aqueous-phase Si-N cleavage by HF + H3PO4 in Si(NH2)2(OH)-NH2 (SiN cluster model), microsolvated by 3 additional H2O, c(preassociated etchant) = 1 mol/L, associative path / ωB97M-V/SMD//B3LYP-D4 (remark: this method missed its lab check) / electronic energy of the sixth transition state relative to the separated reactants (Si-N breaks): -181.5 kJ/mol / electronic energy of the product complex relative to the separated reactants: -226.3 kJ/mol